Formula; Space group; System; Theory; Density of states within about 0.4 eV of the Fermi level [states/eV per atom]
TiZrTaNbS8; P2/m; -; PBE+D3(BJ); 0.395
ordered Ta2.5Nb2.5Ge3; Cm; [010]–[100] shear strain: +3.6%; PBE; 0.395